| Crystal | Space group | Functional | Result |
|---|---|---|---|
| Na2MgZnBi2 | Ibam | r2SCAN+rVV10 shifted to the HSE06 gap | index of refraction along a at a wavelength of 589 nm 4.26; refractive index for 589 nm light polarised parallel to the b-axis 4.35; RI at 589 nm (along c) 4.31 |
| K2Na3TlBr6 | C2/m | r2SCAN shifted to the HSE06 gap+SOC | refractive index for 589 nm light polarised parallel to the b-axis 1.81; n(589 nm) at 52° from the a axis 1.82; 589 nm refractive index for polarization 37° off the c-axis 1.84 |
| K4AgCl6 | P4/mnc | r2SCAN+rVV10 shifted to the HSE06 gap | n⊥c (λ = 589 nm) 2.17; RI at 589 nm (along c) 2.20 |
| Ra3Ir2H12 | P-3m1 | r2SCAN shifted to the HSE06 gap | n⊥c (λ = 589 nm) 2.04; RI at 589 nm (along c) 2.02 |
| RbCuFe2Br8 | C2/m | r2SCAN+U+rVV10 shifted to the HSE06 gap | 589 nm refractive index for polarization 33° off the c-axis 2.19; refractive index for 589 nm light polarised parallel to the b-axis 3.36; n(589 nm) at 43° from the a axis 3.03 |
| LaSe2I2 | P-1 | r2SCAN+rVV10 shifted to the HSE06 gap | 589 nm refractive index for polarization 30° off the c-axis 2.31; principal refractive index at 589 nm (6° from b) 2.54; n(589 nm) at 22° from the a axis 3.37 |
| Ba2Zn2ClF7 | P21/m | r2SCAN shifted to the HSE06 gap | refractive index n at 589 nm for polarisation normal to (100) 1.59; refractive index for 589 nm light polarised parallel to the b-axis 1.60; RI at 589 nm (along c) 1.63 |
| Ba4SbAsI2 | P2/m | r2SCAN+rVV10 shifted to the HSE06 gap | refractive index for 589 nm light polarised parallel to the b-axis 2.73; 589 nm refractive index for polarization 8° off the c-axis 2.79; refractive index at 589 nm nearly normal to the bc plane 2.82 |
| YVO3 | C2/c | r2SCAN+U shifted to the HSE06 gap | n(589 nm) at 29° from the a axis 2.16; principal refractive index at 589 nm (27° from b) 2.23; 589 nm refractive index for polarization 56° off the c-axis 2.26 |
| C16H20Br6N6O2Re | P-1 | r2SCAN+rVV10 shifted to the HSE06 gap | n(589 nm) at 47° from the a axis 1.77; principal refractive index at 589 nm (22° from b) 1.97; 589 nm refractive index for polarization 31° off the c-axis 2.04 |
| RaMg2Bi2 | P-3m1 | r2SCAN shifted to the HSE06 gap+SOC | n⊥c (λ = 589 nm) 4.10; RI at 589 nm (along c) 3.55 |
| AgInSnTe4 | I-4 | r2SCAN+rVV10 shifted to the HSE06 gap | n⊥c (λ = 589 nm) 4.22; RI at 589 nm (along c) 4.18 |
| NaBiCu2F8 | I422 | r2SCAN shifted to the HSE06 gap | n⊥c (λ = 589 nm) 1.59; RI at 589 nm (along c) 1.63 |
| Cs2Li3GaO4 | Ibam | r2SCAN shifted to the HSE06 gap | index of refraction along a at a wavelength of 589 nm 1.79; refractive index for 589 nm light polarised parallel to the b-axis 1.79; RI at 589 nm (along c) 1.81 |
| BaY2Si2S8 | Cc | r2SCAN shifted to the HSE06 gap | refractive index for 589 nm light polarised parallel to the b-axis 2.35; refractive index at 589 nm nearly normal to the bc plane 2.36; 589 nm refractive index for polarization 3° off the c-axis 2.41 |
| C6H16CaN14O10 | P-1 | r2SCAN+rVV10 shifted to the HSE06 gap | 589 nm refractive index for polarization 26° off the c-axis 1.44; principal refractive index at 589 nm (39° from b) 1.82; principal refractive index at 589 nm (51° from b) 3.18 |
| Li4MnCl6F | I-4m2 | r2SCAN+U shifted to the HSE06 gap | n⊥c (λ = 589 nm) 1.63; RI at 589 nm (along c) 1.24 |
| Y2(SO4)3 | C2/c | r2SCAN shifted to the HSE06 gap | 589 nm refractive index for polarization 4° off the c-axis 1.64; refractive index for 589 nm light polarised parallel to the b-axis 1.67; refractive index at 589 nm nearly normal to the bc plane 1.67 |
| Er2Cu(SO4)2(TeO3)2 | P-1 | r2SCAN shifted to the HSE06 gap | 589 nm refractive index for polarization 34° off the c-axis 1.74; principal refractive index at 589 nm (55° from b) 1.81; n(589 nm) at 7° from the a axis 1.83 |
| Nb2Se9 | P-1 | r2SCAN+rVV10 shifted to the HSE06 gap | principal refractive index at 589 nm (21° from b) 3.18; 589 nm refractive index for polarization 32° off the c-axis 3.31; n(589 nm) at 7° from the a axis 4.45 |
| LaC2AtO6 | C2/c | r2SCAN shifted to the HSE06 gap | refractive index for 589 nm light polarised parallel to the b-axis 1.80; n(589 nm) at 16° from the a axis 1.81; 589 nm refractive index for polarization 49° off the c-axis 2.09 |
| Ta3SeIBr6 | P3m1 | r2SCAN+rVV10 shifted to the HSE06 gap | n⊥c (λ = 589 nm) 2.29; RI at 589 nm (along c) 2.83 |
| Li4FeTaO6 | C2 | r2SCAN+U shifted to the HSE06 gap | n(589 nm, E ⊥ ab) 1.96; principal refractive index at 589 nm (3° from b) 2.05; n(589 nm) at 3° from the a axis 2.06 |
| C20H20CoN6O10 | P-1 | r2SCAN+rVV10 shifted to the HSE06 gap | principal refractive index at 589 nm (29° from b) 1.59; n(589 nm) at 43° from the a axis 1.83; 589 nm refractive index for polarization 40° off the c-axis 2.06 |